compound  space group  case  method  remark  electron band mass [m_e]
AgYSSe  P2$_{1}$  at 2 GPa  DFT (PBEsol)  -  0.43
CO2  Cmce  at 1 GPa  rVV10  -  0.72
Al$_{6}$Se$_{5}$S  P3m1  at 1 GPa  HSE06+D3  -  0.45
Si$_{2}$CN$_{4}$  Aea2  -1.5% biaxial strain in the (010) plane  DFT (r2SCAN)  -  0.99
HfK$_{2}$Cs$_{2}$Se$_{4}$  C222  -  SCAN  -  0.52
H$_{2}$CdF$_{4}$  C2/m  -  DFT (PBEsol)  -  0.49
Au$_{3}$YLa$_{2}$O$_{6}$  C2/m  -  BLYP  doubtful  0.44
NbVO5  P4/nmm  -  TPSS  doubtful  0.95
Ga$_{2}$CoSr$_{2}$O$_{6}$  C2/m  -  DFT (r2SCAN)  -  0.39
carbon diselenide  Cmce  at 3 GPa  mBEEF  -  0.75
C$_{10}$H$_{8}$Br$_{2}$Cl$_{2}$N$_{2}$Pt  P$\bar{1}$  -  DFT (r2SCAN)  -  3.25
AlGa$_{2}$In$_{3}$P$_{6}$  Pm  -  GLLB-SC  -  0.14
LiTaTe2  P63/mmc  -  WC  -  0.41
Al$_{2}$InLaO$_{6}$  R32  -  SCAN  -  0.37
Ge$_{2}$SnTiO$_{6}$  Fm$\bar{3}$m  -  DFT (PBEsol)  -  0.29
B8P6SbAs  Amm2  -1.2% uniaxial strain along [001]  DFT (PBEsol)  -  0.30
SnTa$_{2}$O$_{6}$  C2/m  -  TM  -  0.96
AlBa$_{3}$O$_{4}$F  I4/mcm  on the lattice of Sr3AlO4F  DFT (PBEsol)  -  0.67
ZnAs2F12  P-1  at 1.5 GPa  optB88-vdW  -  0.74
C$_{12}$H$_{8}$O$_{4}$S$_{4}$  C222$_{1}$  -1.2% biaxial strain in the (001) plane  rVV10  -  1.69
ordered ZnS$_{0.5}$Se$_{0.5}$  Cm  -  DFT-LDA  -  0.13
PbCO3  Pmmn  at 2 GPa  rev-vdW-DF2  -  1.45
AlGaInScAs$_{4}$  Pm  -  DFT (r2SCAN)  -  0.12
Cd$_{2}$Pb$_{3}$Se$_{5}$  R$\bar{3}$m  -  DFT (PBEsol)  doubtful: the gap is so narrow that the bands may be inverted  0.16